1. a-InGaZnO₄ at a low density of 4.75 g/cm³, O atom (bonded to 1 In, 1 Ga and 2 Zn; 3.18 Å from the defect) at an O vacancy holding one H (charge -1; as H on metal; the missing O was bonded to 1 In, 1 Ga and 2 Zn; nearest metals Zn at 1.7 Å, Ga at 2.0 Å, Zn at 2.3 Å, In at 2.5 Å and Zn at 3.2 Å): HSE06 on r²SCAN geometries (remark: such values missed their lab check; a learned potential made the glass; it may ionize in a larger cell; metals trap two of the electrons, and in HSE06 such forms are almost never as stable as charge +1; the sign means little, as η is near 1) C_Q (e²qQ/h) of ¹⁷O 2.58 MHz
2. a-InGaZnO (In:Ga:Zn = 1:1:4), O atom (bonded to 4 Zn; 3.26 Å from the defect) at an O vacancy holding one H (charge -1; as H on metal; the missing O was bonded to 4 Zn; nearest metals Zn at 1.1 Å, Zn at 1.6 Å, Zn at 2.2 Å, Zn at 3.2 Å and Zn at 3.3 Å): DFT-r2SCAN (remark: such values missed their lab check; a learned potential made the glass; metals trap two of the electrons, and in HSE06 such forms are almost never as stable as charge +1; includes a lasting rearrangement of the glass) C_Q (e²qQ/h) of ¹⁷O -2.16 MHz, quadrupolar asymmetry 0.34